{"formula": "TiN(111) with a full O layer on the sites of the next N layer and one third of the O terminated by H, versus amorphous HfO2 (6.7 OH/nm²)", "case": "initial uptake of tetrakis(dimethylamido)hafnium after the inhibitor butanethiol (100 Pa; a full layer wherever it stays), precursor at 10 Pa", "xc": "transition-state theory on optB88-vdW//r2SCAN+rVV10 (no better than guessing on published processes)", "remark": "r2SCAN+rVV10 missed its lab check on sticking probabilities; first steps on ideal surfaces, not a film's selectivity; one patch of a glass that a learned potential made; the limits are for a further step that takes 1 s or no time; this approach missed its lab check on selectivity; uptake on HfO2 may be too low; uptake on oxidised TiN is rough", "lower-bound estimate of the decadic logarithm of the uptake-rate ratio of oxidised TiN to HfO2 at 150 °C": 0.0, "lower-bound estimate of the decadic logarithm of the uptake-rate ratio of oxidised TiN to HfO2 at 250 °C": 0.0, "lower-bound estimate of the decadic logarithm of the uptake-rate ratio of oxidised TiN to HfO2 at 350 °C": 0.0, "upper estimate of the log10 relative uptake rate, surface-oxidized TiN versus HfO2, at 150 °C": 3.3, "upper estimate of the log10 relative uptake rate, surface-oxidized TiN versus HfO2, at 250 °C": 4.9, "upper estimate of the log10 relative uptake rate, surface-oxidized TiN versus HfO2, at 350 °C": 5.9}